Calculated properties

compound, system, method, remark, result
N on O's site in amorphous InGaZnO4 (cooled at 3 K/ps), "at an O site originally bonded to Ga at 1.82 Å, Zn at 1.91 Å, In at 2.07 Å, Fermi level at the conduction band minimum, against ½N2 and ½O2", r²SCAN, "a learned potential made the glass; not checked against measurements, and a related check on crystals missed; one site in one model; in a larger cell the conduction band may take its electrons", formation energy (charge -1) 4.27 eV
Si dangling bond back-bonded to three N atoms near the interface of Si₃N₄ on the polar faces of GaN, "5.1 Å into the amorphous Si3N4 from interface 2, the N face, (000-1), of GaN against Si3N4, total charge 0, reaction: Si-H → bare Si + H on a nearby anion", HSE06, "one path at one site in one model; more than one step, with one saddle converged; not checked against measurements", forward barrier 2.05 eV; reverse barrier 0.65 eV
clean Mo(110) surface, "Si atom (bonded to N and 3 C) of intact adsorbed SiMe3(NEt2), adsorbed at an areal density of 0.89/nm²", r2SCAN on r2SCAN+rVV10 geometries, the hole is probably overscreened in this small cell, "Bader charge of Si (with the core hole, counting its charge) 2.02 e; adsorbate's gain of Bader electrons with the core hole (which overstates the charge transfer) 0.43"
bare Ru(0001), "band of the umbrella of CH3 bonded to Si (one mode per cell) at the reacting site before the step Cl* + SiMe3* → SiMe3Cl (earlier: SiMe3Cl dissociates at its bond to Cl), 1.0 nm² cell", GGA-PBEsol, such values missed their lab check in r2SCAN+rVV10, harmonic wavenumber 1178 cm-1